compound	space group	functional	K0 [GPa]
ScZnIn	P63mc, #186	r2SCAN	78